Calculated properties

According to DFT (r2SCAN), Ag4VF7 (Cm) has a net spin moment of 0.16 μ_B/atom.
According to PBE+U, Mn$_2$K$_6$O$_7$ (P2$_1$/c) has a net spin moment of 0.00 μ_B/atom.
According to DFT-PBE, GaV$_2$Nb$_2$C$_3$ (P6$_3$/mmc) has a net spin moment of 0.00 μ_B/atom.
According to PBE+U, CuBe$_3$O$_4$ (Amm2) has a net spin moment of 0.12 μ_B/atom.